crystal  case  method  remark  result
AlN(10-10) surface without adsorbates  recoil ejection of Al from the surface, Al sitting 0.21 Å below the top atom, 3-fold coordinated to substrate N, kicked straight out along the normal, lateral cell area 0.93 nm², 0 K  r²SCAN molecular dynamics  not checked against measurements  recoil energy threshold 13.7 eV; recoil threshold energy normalised by the frozen-atom removal energy 1.17
amorphous SiO2 with a surface OH density of 4.1 nm⁻²  band of the rock of CH3 bonded to Si (mixed with the antisymmetric Si-C stretch of CH3 bonded to Si; the 2nd highest in wavenumber of 3 such; 2 modes per cell) at the reacting site after the step O-H* + SiMe3(OEt) → O-SiMe3* + EtOH, cell covering 1.5 square nanometres  r²SCAN+rVV10  such values missed their lab check in r2SCAN+rVV10; one small patch, and a learned potential made the glass; the product may have lower forms  ω_harm (lowest mode of the band) 764 1/cm; maximum harmonic wavenumber among the band's modes 771 1/cm
Be/Ti co-substituted wurtzite GaN with cation-site fractions of 4.17% Be and 4.17% Ti  stress-free, Ga44Be2Ti2N48 SQS supercell, one configuration, monodomain  DFT (LDA)  not checked against measurements  elastic constant C11 357 GPa; elastic constant C12 138 GPa; elastic constant C13 105 GPa; elastic constant C33 393 GPa; elastic constant C44 93 GPa
rutile-structured TiO2  (111)-oriented film, in-plane lattice parameters fixed to those of SnO2, space group Cc (No. 9)  r²SCAN+rVV10  not checked against measurements  mean bond distance around Ti 1.944 Å; shortest Ti bond length 1.846 Å; effective co-ordination number of titanium 5.2; maximum deviation of titanium from its ideal crystallographic position 0.22 Å; maximum deviation of oxygen from its ideal crystallographic position 0.06 Å